First-principles data

Calculations on Al on Zr's site in a stack of orthorhombic Hf0.5Zr0.5O2 between W(001) electrodes with 6.0 more O per nm² (7-fold O-coordinated site in o-Hf0.5Zr0.5O2, 8.1 Å from the outer electrode plane at interface 1, 7.5×10¹³ cm⁻²) with r²SCAN (remark: one site in one model; not checked against measurements) yield a defect formation energy with E_F at the electrode's Fermi level, referenced to bulk fcc Al and hcp Zr of 2.22 eV.

With PBE0-D3(BJ)//ωB97X-D3(BJ), we obtain for the reaction CHBrI(g) → CBrI(g) + H(g) (remark: not checked against measurements) a bond strength (BDE, 0 K) of 3.89 eV.

Calculations on the reaction CCHCHCHCHC* + O* → CCHCHCCHC* + OH* on Ru(10-11) with optB88-vdW//rev-vdW-DF2 (remark: not checked against measurements) yield a Δ_rE for separately adsorbed species of 0.11 eV.

Calculations on Ta_4 cluster on monolayer WS2 (most stable configuration found, no reaction with the surface) with HSE06+D3(BJ)//r2SCAN+rVV10 (remark: the same calculation in r2SCAN+rVV10 missed its lab check; a much lower form may have been missed; rests on an intact structure that is metastable against reacting with the surface; the program warned about an electronic state) yield a fragmentation energy into adsorbed clusters of 2 and 2 atoms of 6.30 eV.

With r2SCAN+rVV10, we obtain for the etch step (*Si)2(*SiF)SiF + HF(g) → (*Si)2SiF2 + *SiHF (HF breaking the Si-Si dimer bond) on Si(100)-(2×1), with one F on each dimer atom (1.18 nm² cell) an interatomic Si-F distance in the activated complex (bond made by the reaction) of 1.95 Å, an interatomic Si-H distance in the activated complex (bond made by the reaction) of 2.10 Å, a fluorine-hydrogen distance in the transition-state geometry, for the bond that breaks of 1.00 Å, a Si-Si distance at the transition state, a bond that the reaction breaks of 2.96 Å and a lower bound on the imaginary frequency of the first-order saddle point of 389 1/cm.

Calculations on a 6-atom Rh cluster on Pt(111) (lowest form found, unreacted with the surface) with RPBE (remark: the same calculation in r2SCAN+rVV10 missed its lab check; its magnetic state differs between methods) yield a binding energy per atom relative to isolated adatoms (positive = bound) of 0.59 eV, a single-atom removal energy, referenced to an isolated adatom on the surface of 0.90 eV, a formation energy per metal atom (reference: bulk metal) of 0.79 eV, an E_b/n relative to isolated gas-phase atoms (positive = bound) of 4.19 eV, a fragmentation energy into adsorbed clusters of 4 and 2 atoms of 1.17 eV and a fragmentation energy into adsorbed clusters of 3 and 3 atoms of 1.08 eV.

With r2SCAN+rVV10, we obtain for the reaction Zr-O + H2O → Zr-OH + H-O of one molecule with one Zr-O bond in Zr2Al2O7 glass (representative scissile bond of 2.06 Å, attacked Zr center 8-fold coordinated by O, departing O 3-fold by Zr, angled 111° and 121° from that bond) (remark: this method missed its lab check on reaction energies; a learned potential made the glass; other bonds change too; the search is unsure in glasses with a metal; the attacked bond doesn't fully break) a ΔG_r (T = 25 °C, p_i = 1 bar for every gas) of 2.11 eV, a ΔG_r (T = 400 °C, p_i = 1 bar for every gas) of 2.75 eV and a ΔG_r (T = 900 °C, p_i = 1 bar for every gas) of 3.58 eV.

Calculations on t-HfO2:Nd (P42/nmc) with 6.25% Nd on the cation sublattice and 1.56% charge-compensating V_O on the O sublattice (epitaxially strained to the (111) plane of the polar phase at 0% biaxial strain, in its own lowest-energy orientation, single Hf30Nd2O63 SQS) with r2SCAN+rVV10 (remark: the tetragonal cell is distorted, and is tetragonal only on average) yield an effective coordination of Nd atoms of 7.7, a d_mean(Nd), bond length of 2.407 Å, an effective coordination of Hf atoms of 6.6, a d_mean(Hf), bond length of 2.132 Å, an effective coordination of O atoms of 3.4 and a d_mean(O), bond length of 2.142 Å.